r2SCAN meta-GGA gives BiAmO3 (C2/m) a hole eff. mass (b direction) of 1.4 m0.

r2SCAN meta-GGA predicts that zirconium ruthenium carbide (Zr<sub>2</sub>Ru<sub>6</sub>C) (Fm-3m) has an avg. Bader vol. (Zr) of 12.0 Å3, an avg. Bader vol. (Ru) of 16.0 Å3 and an avg. Bader vol. (C) of 7.4 Å3.

r2SCAN meta-GGA predicts that calcium osmium boride (Ca<sub>2</sub>Os<sub>3</sub>B<sub>5</sub>) (C2) has a mean atoms-in-molecules (AIM) charge on Ca of 1.42 e, a mean atoms-in-molecules (AIM) charge on Os of -0.50 e and a mean atoms-in-molecules (AIM) charge on B of -0.27 e.

r²SCAN+U predicts that Ba<sub>3</sub>Cu<sub>2</sub>O<sub>4</sub>F<sub>2</sub> (I4/mmm) has an avg. Bader vol. (Ba) of 22.9 Å3, an avg. Bader vol. (Cu) of 11.2 Å3, an avg. Bader vol. (O) of 12.3 Å3 and an avg. Bader vol. (F) of 16.0 Å3.

r²SCAN+rVV10 gives thallium mercury telluride (Tl<sub>2</sub>Hg<sub>3</sub>Te<sub>4</sub>) (C2/c) a bulk modulus B<sub>0</sub> of 25 GPa.

r2SCAN meta-GGA gives magnesium molybdenum nitride (Mg<sub>3</sub>MoN<sub>3</sub>) (Cmcm) a mean atoms-in-molecules (AIM) charge on Mg of 1.70 e, a mean atoms-in-molecules (AIM) charge on Mo of 0.85 e and a mean atoms-in-molecules (AIM) charge on N of -1.99 e.

r2SCAN meta-GGA gives NbV3C2As2 (P3m1) a bulk modulus B<sub>0</sub> of 214 GPa.

r²SCAN+rVV10 predicts that La3InSe6 (Cmc21) has a ΔE<sub>hull</sub> of 29 meV per atom, a cohesive energy per atom of 5.08 eV per atom and a density of 5.56 g/cm3.